DFT results

## HfO2 (hafnium(IV) oxide) in #14, baddeleyite structure, axes a < b < c, β = 100°, in shear on (110) along [00-1], other stresses relaxed
RPBE results
remark: not checked against measurements
shear strain (engineering) at peak stress: 7.9 %

## H_i defect in amorphous In-Ga-Zn oxide, cation ratio In:Ga:Zn = 5:1:6, 162-atom sample no. 1, Fermi level at the conduction band minimum, against ½H2
HISS results
remark: a learned potential made the glass; not checked against measurements; the trap may ionise in a larger cell; includes a lasting rearrangement of the glass
most-stable-site formation energy (charge -1, OH plus two adjacent trapped electrons): 0.43 eV